With r2SCAN+rVV10, we obtain for a shorted capacitor of tetragonal (P42/nmc) HfO2 (100) between O-ended IrO2(100) electrodes (8 cation planes thick, clamped to the polar phase's lattice, pseudocubic indices, fourfold axis in the plane along the polar phase's long axis, rutile IrO2 strained to fit the film, abrupt single-domain model, at the narrower of its two interfaces) (remark: not checked against measurements; the electrode is strained by up to 5.1%; the film didn't stay uniform, so its phase and any polarization are only the starting ones; an electrode reconstructed; the film reconstructed here) a 2D density of O(film)···Ir(electrode) close contacts of 8.9 per nm², a minimum d(O–Ir) across the interface (film O, electrode Ir) of 1.95 angstrom, an average length of interfacial contacts between O atoms of the film and Ir atoms of the electrode of 2.01 angstrom, a 2D density of Hf(film)···O(electrode) close contacts of 10.2 per nm², a minimum d(Hf–O) across the interface (film Hf, electrode O) of 2.02 angstrom and an average length of interfacial contacts between Hf atoms of the film and O atoms of the electrode of 2.15 angstrom.
Calculations on a shorted capacitor of polar (Pca21) Hf0.5Zr0.5O2 (001) between O-ended IrO2(100) electrodes (8 cation planes thick, ordered alloy, rutile IrO2 strained to fit the film, abrupt single-domain model, polarization counted from cubic fluorite, with 1 O added for each outermost cation at its top interface, polarized toward the top interface, at the interface that the polarization points toward) with r2SCAN+rVV10 (remark: not checked against measurements; the film reconstructed here) yield a 2D density of O(film)···Ir(electrode) close contacts of 7.6 per nm², a minimum d(O–Ir) across the interface (film O, electrode Ir) of 1.81 angstrom, an average length of interfacial contacts between O atoms of the film and Ir atoms of the electrode of 1.87 angstrom, a 2D density of Hf(film)···O(electrode) close contacts of 2.5 per nm², a minimum d(Hf–O) across the interface (film Hf, electrode O) of 2.21 angstrom and an average length of interfacial contacts between Hf atoms of the film and O atoms of the electrode of 2.28 angstrom.